First-principles data

cubic Ni3Al (Pm-3m, no. 221), phosphorus interstitial defect, under 1 bar each of PH3 and H2, if no compound forms | r²SCAN (remark: not checked against measurements; run without spin, though r2SCAN would give the crystal moments) | log10 of the phosphorus solubility (atoms per host atom) at 100 °C: -5.4 | log10 of the phosphorus solubility (atoms per host atom) at 400 °C: -3.1 | log10 of the phosphorus solubility (atoms per host atom) at 800 °C: -2.0